Calculations on XeF2 on 4H-SiC(0001) terminated by one H atom per surface Si atom (coverage 1.02 per nm², intact) with r2SCAN+rVV10 (remark: at best metastable, as a reacted form is lower in r2SCAN+rVV10) yield a shortest nonbonded distance from adsorbate Xe to surface H of 3.19 Å and a largest change in Xe-F bond length on adsorption of 0.005 Å.